compound & space group & case & functional & result \\
\hline
orthorhombic RuPdGe$_2$ & Pmn2$_1$ & +1.5% biaxial strain in the (100) plane & PET-OMat-S (machine-learned potential) & energy relative to the unstrained cell 4.725 meV/atom; mean in-plane stress, positive in tension 3.219 GPa \\
rock-salt InN & Fm-3m & +1.6% uniaxial strain along [001], other dimensions held & MACE-MPA-0 (machine-learned potential) & energy relative to the unstrained cell 2.622 meV/atom; uniaxial stress, positive in tension 3.907 GPa \\
tetragonal Cu$_2$ZnHfS$_4$ & I$\bar{4}$ & +2% uniaxial strain along [110] & PBEsol & energy relative to the unstrained cell 1.348 meV/atom; uniaxial stress, positive in tension 1.178 GPa \\
zinc-blende InP & F$\bar{4}$3m & -1% biaxial strain in the (001) plane & PET-OMAD-S+D3(BJ) (machine-learned potential) & energy relative to the unstrained cell 1.410 meV/atom; mean in-plane stress, positive in tension -0.903 GPa \\